HfTi2CuN [P4/mmm] by r²SCAN => logarithmic derivative of the magnetic moment with respect to volume 3.35, bulk modulus −V(∂P/∂V) 175 GPa
MgMnRu4Ga2 [P4/mmm] by r²SCAN => logarithmic derivative of the magnetic moment with respect to volume 1.91, bulk modulus −V(∂P/∂V) 195 GPa
Y3Ga3Ge [Imm2] by r²SCAN => logarithmic derivative of the magnetic moment with respect to volume -1.55, bulk modulus −V(∂P/∂V) 76.5 GPa
Ir2NiMn [#123] by r²SCAN => logarithmic derivative of the magnetic moment with respect to volume 0.99, bulk modulus −V(∂P/∂V) 262 GPa
Sc2TaNbGe2 [P-4m2] by r²SCAN => logarithmic derivative of the magnetic moment with respect to volume 0.79, bulk modulus −V(∂P/∂V) 124 GPa
Ir3LaBa2O12 [#166] by r²SCAN => logarithmic derivative of the magnetic moment with respect to volume 0.59, bulk modulus −V(∂P/∂V) 113 GPa
ZnNiCoZr [#216] by r²SCAN => logarithmic derivative of the magnetic moment with respect to volume 1.35, bulk modulus −V(∂P/∂V) 151 GPa
BeZr [#63] by r²SCAN => logarithmic derivative of the magnetic moment with respect to volume 0.25, bulk modulus −V(∂P/∂V) 108 GPa
Pt3FeSc2Si4 [#115] by r²SCAN => logarithmic derivative of the magnetic moment with respect to volume 2.01, bulk modulus −V(∂P/∂V) 155 GPa
AlZnRh2Co2Ti2 [#115] by r²SCAN => logarithmic derivative of the magnetic moment with respect to volume 2.20, bulk modulus −V(∂P/∂V) 186 GPa
ZnCo2B [#12] by r²SCAN => logarithmic derivative of the magnetic moment with respect to volume 1.41, bulk modulus −V(∂P/∂V) 189 GPa
Mn5V4Zr [#123] by r²SCAN => logarithmic derivative of the magnetic moment with respect to volume 1.51, bulk modulus −V(∂P/∂V) 80.5 GPa
C8H20Cu4N2O18P4 [P-1] by r2SCAN+rVV10 => logarithmic derivative of the magnetic moment with respect to volume 0.02, bulk modulus −V(∂P/∂V) 26.3 GPa
Ga2ZnBa5 [#140] by r²SCAN => logarithmic derivative of the magnetic moment with respect to volume 0.33, bulk modulus −V(∂P/∂V) 17.9 GPa
BaEu2PtO5 [P-4b2] by r²SCAN => logarithmic derivative of the magnetic moment with respect to volume 0.26, bulk modulus −V(∂P/∂V) 124 GPa
FeMoNbTa [#216] by r²SCAN => logarithmic derivative of the magnetic moment with respect to volume 3.83, bulk modulus −V(∂P/∂V) 204 GPa
CrAg2F6 [#2] by r2SCAN+U => logarithmic derivative of the magnetic moment with respect to volume -0.77, bulk modulus −V(∂P/∂V) 33.6 GPa
Ga2CrMo5 [#115] by r²SCAN => logarithmic derivative of the magnetic moment with respect to volume 5.09, bulk modulus −V(∂P/∂V) 216 GPa
RhFeSr3O7 [#107] by r2SCAN+U => logarithmic derivative of the magnetic moment with respect to volume 0.42, bulk modulus −V(∂P/∂V) 141 GPa
MoPt6Ga [P4/mmm] by r²SCAN => logarithmic derivative of the magnetic moment with respect to volume 0.90, bulk modulus −V(∂P/∂V) 253 GPa
PtPdV [#63] by r²SCAN => logarithmic derivative of the magnetic moment with respect to volume 2.07, bulk modulus −V(∂P/∂V) 204 GPa
TiAgZnIn [P4mm] by r²SCAN => logarithmic derivative of the magnetic moment with respect to volume 0.97, bulk modulus −V(∂P/∂V) 100 GPa
GaMgCe [#189] by r²SCAN => logarithmic derivative of the magnetic moment with respect to volume 0.20, bulk modulus −V(∂P/∂V) 52.2 GPa
Sn4Fe2Y3 [#2] by r²SCAN => logarithmic derivative of the magnetic moment with respect to volume 0.55, bulk modulus −V(∂P/∂V) 73.1 GPa
InZnNi6 [#123] by r²SCAN => logarithmic derivative of the magnetic moment with respect to volume 1.02, bulk modulus −V(∂P/∂V) 181 GPa
SnZnMn4C2 [#187] by r²SCAN => logarithmic derivative of the magnetic moment with respect to volume 0.92, bulk modulus −V(∂P/∂V) 107 GPa
Ga4Ir3CoY2 [#115] by r²SCAN => logarithmic derivative of the magnetic moment with respect to volume 8.65, bulk modulus −V(∂P/∂V) 141 GPa
V2Cr6Mn [C2/m] by r²SCAN => logarithmic derivative of the magnetic moment with respect to volume 1.77, bulk modulus −V(∂P/∂V) 112 GPa
Zn2CoHf [#59] by r²SCAN => logarithmic derivative of the magnetic moment with respect to volume 2.46, bulk modulus −V(∂P/∂V) 127 GPa
FeMnB [#63] by r²SCAN => logarithmic derivative of the magnetic moment with respect to volume 1.16, bulk modulus −V(∂P/∂V) 196 GPa
CuCoBa2N [#123] by r²SCAN => logarithmic derivative of the magnetic moment with respect to volume 1.16, bulk modulus −V(∂P/∂V) 53.4 GPa
Mn3Nb2Sc [#123] by r²SCAN => logarithmic derivative of the magnetic moment with respect to volume 1.21, bulk modulus −V(∂P/∂V) 84.4 GPa